Computed values

compound & symmetry & system & theory & remark & calculated VBM–CBM gap [eV] \\
\hline
Ta$_{2}$NbSe$_{3}$ (tantalum niobium selenide) & R32 & - & PBEsol & - & 0.00 \\
intermetallic Mg$_{4}$In$_{3}$Ga(110) & P4/mmm & 9.1 Å film & HSE06 & - & 0.00 \\
Pd$_{8}$SnSb$_{2}$ (palladium tin antimonide) & C2/m & - & HSE06 & - & 0.00 \\
intermetallic La$_{4}$PtNi$_{3}$ & Pmm2 & - & HISS & doubtful: it relaxed to a cell whose proportions differ from the given one's by over 8% & 0.00 \\
TiNbMo5 & Fmm2 & - & HSE06 & - & 0.00 \\
CdSn7O8 & Pmm2 & sheet, 1 layer & r2SCAN & - & 1.81 \\
BaCo$_{2}$B$_{2}$ (barium cobalt boride) & I4/mmm & - & mBEEF & - & 0.00 \\
BaMnAs$_{2}$O$_{8}$(100) & C2/m & 12.1 Å film & PBEsol+DMFT & not the ground state & 0.46 \\
Zr$_{3}$Ti$_{2}$TaN$_{6}$ (zirconium titanium tantalum nitride) & C2/m & - & HISS & - & 0.00 \\
intermetallic Ru$_{3}$RhCo$_{3}$(11$\bar{2}$0) & R3m & 5.2 Å film & PBEsol & - & 0.00 \\
Hf$_{2}$Zr$_{2}$VSe$_{10}$ (hafnium zirconium vanadium selenide) & C2/m & two-dimensional crystal, 2 layers & SOGGA & - & 0.00 \\
CdZn$_{4}$S$_{3}$Se$_{2}$(100) & I$\bar{4}$m2 & 7.8 Å film & HSE06 & - & 2.65 \\